the gas-phase ion-pair formation e⁻ + ZnEt(iBu) → ZnEt⁻ + iBu⁺ (rearranged) + e⁻
functional: ωB97M-V//ωB97X-D3(BJ)
remark: not checked against measurements
thermochemical threshold at 0 K: 8.52 eV

amorphous AlOF, reaction Al(CH3)* + 2 F* → Al vacancy + AlF2(CH3)(g) at a top Al atom (originally bonded to 4 F and 2 O), in a rebuilt form of the surface, 1.39 nm² cell
functional: RPBE//r²SCAN+rVV10
remark: not checked against measurements; one site of one small amorphous model
energy change on desorption of the etch product: 2.39 eV